DFT-r2SCAN predicts that TlScSb2O8 (Cmmm) has a m*h,a of 1.4 m_0, a mh* along c of 2.4 m_0 and a hole eff. mass (b direction) of 2.5 m_0. DFT-r2SCAN gives ScZr2TaC4 (scandium zirconium tantalum carbide) (P2/m) a bare plasma frequency ωpl of 3.34 eV, an rms Fermi velocity ⟨v_F²⟩^(1/2) of 6.16 ×10⁵ m/s, a ρλ of 28.2 ×10⁻¹⁶ Ω m², an ωp,min of 3.29 eV, a maximum plasma frequency of 3.44 eV and a resistivity–mean free path product along the best axis of 25.9 ×10⁻¹⁶ Ω m².